First-principles data

Pca2₁ ZrO2 with 3.12% Be on cation sites, compensated by vacancies on 1.56% of O sites, (111) film with ε_xx = ε_yy = +2% in the film plane, one Zr31BeO63 SQS supercell, homogeneous reversal via space group Pbcm, O atoms traversing the cation planes
functional: DFT-LDA
remark: not checked against measurements
barrier height for polarization switching: 163.6 meV per formula unit
energy offset of the reversed-polarization state from the starting state, without dopant migration: 16.9 meV per formula unit
P_s along c (ΔP/2): 75.6 μC cm⁻²

wurtzite AlN with 16.7% Mg and 16.7% Zr on the cation sublattice, Al32Mg8Zr8N48 SQS (one configuration), (0001) film strained biaxially by -2%, homogeneous +P to -P or reverse switching through the layered hexagonal structure
functional: r2SCAN meta-GGA
remark: not checked against measurements
barrier height for polarization switching: 400.9 meV per formula unit
energy offset of the reversed-polarization state from the starting state, without dopant migration: -5.3 meV per formula unit
P_s along c (ΔP/2): 126.8 μC cm⁻²

polar orthorhombic (Pca21) Hf0.5Zr0.5O2 with Ga on 12.5% of the cation sites and compensating vacancies on 3.12% of the O sites, (001) film at -2% biaxial strain, one quasi-random Hf14Zr14Ga4O62 cell, lowest unconstrained path found for polarization reversal in 32 formula units
functional: DFT (PBEsol)
remark: not checked against measurements; may be too low
barrier height for polarization switching: 29.2 meV per formula unit

wurtzite GaN with Be on 8.33% of the cation sites and Si on 8.33% of the cation sites, stress-free, one quasi-random Ga40Be4Si4N48 cell, uniform polarization reversal through the layered hexagonal structure
functional: r²SCAN+rVV10
remark: not checked against measurements
barrier height for polarization switching: 459.2 meV per formula unit
energy offset of the reversed-polarization state from the starting state, without dopant migration: -2.0 meV per formula unit
P_s along c (ΔP/2): 137.8 μC cm⁻²

cation-codoped polar orthorhombic HfO2 containing Sr (3.12% of cation sites) and Ta (6.25% of cation sites), zero stress, single Hf29Ta2SrO64 SQS cell, homogeneous polarization switching with polar and spacer layers interchanged
functional: r²SCAN+rVV10
remark: not checked against measurements; another path to the same state is lower
barrier height for polarization switching: 78.1 meV per formula unit

Pca2₁ HfO2 with 6.25% Sc on cation sites, compensated by vacancies on 1.56% of O sites, biaxially strained (-2%) (001) film, single Hf30Sc2O63 SQS, coherent polarization reversal by exchange of the polar and nonpolar spacer layers
functional: r²SCAN+rVV10
remark: not checked against measurements
barrier height for polarization switching: 73.1 meV per formula unit
energy offset of the reversed-polarization state from the starting state, without dopant migration: 17.3 meV per formula unit
P_s along c (ΔP/2): 55.9 μC cm⁻²

wurtzite AlN alloyed with Ti at 2.08% of the metal sites and C at 2.08% of the non-metal sites, zero stress, single Al47TiCN47 SQS, lowest-energy unconstrained switching path found, 48 f.u. reversed
functional: r²SCAN+rVV10
remark: not checked against measurements
barrier height for polarization switching: 92.2 meV per formula unit

polar orthorhombic ZrO2 with Sn substituting for 6.25% of the cations, (001) film under 0% biaxial strain, one quasirandom Zr30Sn2O64 supercell, lowest of the unconstrained polarization-reversal paths found, 32 f.u. reversed
functional: HSE06 on r²SCAN+rVV10 geometries
remark: not checked against measurements
barrier height for polarization switching: 31.4 meV per formula unit

Pca2₁ HfO2 with 6.25% In on cation sites, compensated by vacancies on 1.56% of O sites, biaxially strained (-2%) (111) film, single Hf30In2O63 SQS, coherent polarization reversal by exchange of the polar and nonpolar spacer layers
functional: r²SCAN+rVV10
remark: not checked against measurements
barrier height for polarization switching: 51.4 meV per formula unit
energy offset of the reversed-polarization state from the starting state, without dopant migration: 13.3 meV per formula unit
P_s along c (ΔP/2): 53.0 μC cm⁻²
spontaneous polarization along the film normal: 31.7 μC cm⁻²

cation-codoped polar orthorhombic HfO2 containing Y (3.12% of cation sites) and P (3.12% of cation sites), zero stress, single Hf30YPO64 SQS, lowest-energy unconstrained switching path found, 32 f.u. reversed
functional: DFT-LDA
remark: not checked against measurements; its saddle is one of uniform reversal
barrier height for polarization switching: 13.4 meV per formula unit

wurtzite AlN with 37.5% Mg and 12.5% W on the cation sublattice, zero stress, single Al24Mg18W6N48 SQS, lowest-energy unconstrained switching path found, 48 f.u. reversed
functional: DFT (PBEsol)
remark: not checked against measurements; a structure has almost no gap, so the k-mesh may be too coarse
barrier height for polarization switching: 28.6 meV per formula unit

Pca2₁ ZrO2 with 6.25% La on cation sites, compensated by vacancies on 1.56% of O sites, (001) film under -2% biaxial strain, one quasirandom Zr30La2O63 supercell, lowest of the unconstrained polarization-reversal paths found, 32 f.u. reversed
functional: r²SCAN+rVV10
remark: not checked against measurements
barrier height for polarization switching: 25.6 meV per formula unit

wurtzite AlN with 8.33% Ca and 8.33% Zr on the cation sublattice, (0001) film under +2% biaxial strain, one quasirandom Al40Ca4Zr4N48 supercell, lowest of the unconstrained polarization-reversal paths found, 48 f.u. reversed
functional: r2SCAN meta-GGA
remark: not checked against measurements
barrier height for polarization switching: 60.5 meV per formula unit

polar orthorhombic (Pca21) Hf0.25Zr0.75O2 with Ge on 3.12% of the cation sites, stress-free, one quasi-random Zr24Hf7GeO64 cell, uniform polarization reversal with oxygen crossing the cation planes, through Pbcm
functional: DFT (PBEsol)
remark: not checked against measurements
barrier height for polarization switching: 144.9 meV per formula unit
energy offset of the reversed-polarization state from the starting state, without dopant migration: -0.2 meV per formula unit
P_s along c (ΔP/2): 71.0 μC cm⁻²

polar orthorhombic Hf0.5Zr0.5O2 with Ce substituting for 12.5% of the cations, (111) film with ε_xx = ε_yy = -2% in the film plane, one Hf14Zr14Ce4O64 SQS supercell, homogeneous reversal via space group Pbcm, O atoms traversing the cation planes
functional: DFT-LDA
remark: not checked against measurements
barrier height for polarization switching: 136.2 meV per formula unit
energy offset of the reversed-polarization state from the starting state, without dopant migration: 9.1 meV per formula unit
P_s along c (ΔP/2): 70.7 μC cm⁻²

Pca2₁ HfO2 with 12.5% Sc on cation sites, compensated by vacancies on 3.12% of O sites, (001) film under -2% biaxial strain, one quasirandom Hf28Sc4O62 supercell, lowest of the unconstrained polarization-reversal paths found, 32 f.u. reversed
functional: DFT (PBEsol)
remark: not checked against measurements; the path passes a structure below both polar states
barrier height for polarization switching: 23.5 meV per formula unit

cation-codoped polar orthorhombic HfO2 containing Al (6.25% of cation sites) and Ta (6.25% of cation sites), (001) film with ε_xx = ε_yy = -2% in the film plane, one Hf28Al2Ta2O64 SQS supercell, homogeneous reversal via space group Pbcm, O atoms traversing the cation planes
functional: DFT-LDA
remark: not checked against measurements
barrier height for polarization switching: 139.2 meV per formula unit
energy offset of the reversed-polarization state from the starting state, without dopant migration: 0.7 meV per formula unit
P_s along c (ΔP/2): 71.2 μC cm⁻²

Pca2₁ HfO2 with 6.25% Gd on cation sites, compensated by vacancies on 1.56% of O sites, (001) film under +1% biaxial strain, one quasirandom Hf30Gd2O63 supercell, lowest of the unconstrained polarization-reversal paths found, 32 f.u. reversed
functional: DFT-LDA
remark: not checked against measurements; the path passes a structure below both polar states
barrier height for polarization switching: 27.7 meV per formula unit

wurtzite AlN with 8.33% Mg and 8.33% Si on the cation sublattice, (0001) film under -3% biaxial strain, one quasirandom Al40Mg4Si4N48 supercell, lowest of the unconstrained polarization-reversal paths found, 48 f.u. reversed
functional: HSE06 on r²SCAN+rVV10 geometries
remark: not checked against measurements
barrier height for polarization switching: 89.0 meV per formula unit

polar orthorhombic (Pca21) Hf0.5Zr0.5O2 with Ge on 3.12% of the cation sites and Ti on 3.12% of the cation sites, stress-free, one quasi-random Hf15Zr15GeTiO64 cell, uniform polarization reversal with oxygen crossing the cation planes, through Pbcm
functional: HSE06 on r²SCAN+rVV10 geometries
remark: not checked against measurements
barrier height for polarization switching: 180.2 meV per formula unit

wurtzite AlN with 4.17% Ca and 4.17% Ge on the cation sublattice, fully relaxed, one Al44Ca2Ge2N48 SQS, uniform switching through the layered hexagonal (P6_3/mmc) structure
functional: r²SCAN+rVV10
remark: not checked against measurements
barrier height for polarization switching: 246.4 meV per formula unit
energy offset of the reversed-polarization state from the starting state, without dopant migration: 3.0 meV per formula unit
P_s along c (ΔP/2): 132.9 μC cm⁻²

polar orthorhombic ZrO2 (space group Pca2_1) with 6.25% of the cations replaced by Nb and 3.12% of the anions replaced by N, zero stress, single Zr30Nb2O62N2 SQS, lowest-energy unconstrained switching path found, 32 f.u. reversed
functional: DFT-LDA
remark: not checked against measurements; its saddle is one of uniform reversal
barrier height for polarization switching: 33.8 meV per formula unit

polar orthorhombic (Pca21) ZrO2, (011) film at -1% biaxial strain, uniform polarization reversal with oxygen crossing the cation planes, through Pbcm
functional: r²SCAN+rVV10
remark: not checked against measurements
barrier height for polarization switching: 129.2 meV per formula unit
P_s along c (ΔP/2): 65.4 μC cm⁻²
spontaneous polarization along the film normal: 46.6 μC cm⁻²

polar orthorhombic ZrO2 (space group Pca2_1) with 6.25% of the cations replaced by Al and 3.12% of the anions replaced by Cl, zero stress, single Zr30Al2O62Cl2 SQS, lowest-energy unconstrained switching path found, 32 f.u. reversed
functional: r²SCAN+rVV10
remark: not checked against measurements
barrier height for polarization switching: 52.4 meV per formula unit

polar orthorhombic (Pca21) HfO2 with La on 12.5% of the cation sites and compensating vacancies on 3.12% of the O sites, (001) film at +2% biaxial strain, one quasi-random Hf28La4O62 cell, lowest unconstrained path found for polarization reversal in 32 formula units
functional: r2SCAN meta-GGA
remark: not checked against measurements; the polar phase is strongly distorted
barrier height for polarization switching: 89.7 meV per formula unit

Pca2₁ HfO2 with 3.12% Be on cation sites, compensated by vacancies on 1.56% of O sites, biaxially strained (0%) (001) film, single Hf31BeO63 SQS, coherent polarization reversal by exchange of the polar and nonpolar spacer layers
functional: DFT-LDA
remark: not checked against measurements
barrier height for polarization switching: 53.3 meV per formula unit
energy offset of the reversed-polarization state from the starting state, without dopant migration: -3.1 meV per formula unit
P_s along c (ΔP/2): 50.1 μC cm⁻²

Pca2₁ Hf0.5Zr0.5O2 with 6.25% Lu on cation sites, compensated by vacancies on 1.56% of O sites, (111) film under -2% biaxial strain, one quasirandom Hf15Zr15Lu2O63 supercell, lowest of the unconstrained polarization-reversal paths found, 32 f.u. reversed
functional: HSE06 on r²SCAN+rVV10 geometries
remark: not checked against measurements
barrier height for polarization switching: 35.7 meV per formula unit

cation-codoped polar orthorhombic Hf0.5Zr0.5O2 containing Si (3.12% of cation sites) and Ce (3.12% of cation sites), 0 GPa, one Hf15Zr15SiCeO64 quasirandom supercell, spatially uniform +P to −P switching, cross-plane oxygen motion through Pbcm
functional: r²SCAN+rVV10
remark: not checked against measurements
barrier height for polarization switching: 158.7 meV per formula unit
energy offset of the reversed-polarization state from the starting state, without dopant migration: 5.8 meV per formula unit
P_s along c (ΔP/2): 72.4 μC cm⁻²

wurtzite GaN with 16.7% Ca and 16.7% Si on the cation sublattice, Ga32Ca8Si8N48 SQS (one configuration), (0001) film strained biaxially by +2%, homogeneous +P to -P or reverse switching through the layered hexagonal structure
functional: r2SCAN meta-GGA
remark: not checked against measurements
barrier height for polarization switching: 432.4 meV per formula unit
energy offset of the reversed-polarization state from the starting state, without dopant migration: 2.7 meV per formula unit
P_s along c (ΔP/2): 119.4 μC cm⁻²

wurtzite AlN with Si on 4.17% of the cation sites and C on 4.17% of the anion sites, stress-free, one quasi-random Al46Si2C2N46 cell, uniform polarization reversal through the layered hexagonal structure
functional: r²SCAN+rVV10
remark: not checked against measurements
barrier height for polarization switching: 247.1 meV per formula unit
energy offset of the reversed-polarization state from the starting state, without dopant migration: 0.9 meV per formula unit
P_s along c (ΔP/2): 136.6 μC cm⁻²

cation-codoped polar orthorhombic Hf0.5Zr0.5O2 containing Mg (6.25% of cation sites) and Nb (12.5% of cation sites), zero stress, single Hf13Zr13Nb4Mg2O64 SQS, lowest-energy unconstrained switching path found, 32 f.u. reversed
functional: r2SCAN meta-GGA
remark: not checked against measurements
barrier height for polarization switching: 33.6 meV per formula unit

wurtzite AlN with 16.7% Mg and 16.7% Hf on the cation sublattice, (0001) film under -1% biaxial strain, one quasirandom Al32Mg8Hf8N48 supercell, lowest of the unconstrained polarization-reversal paths found, 48 f.u. reversed
functional: HSE06 on r²SCAN+rVV10 geometries
remark: not checked against measurements
barrier height for polarization switching: 66.5 meV per formula unit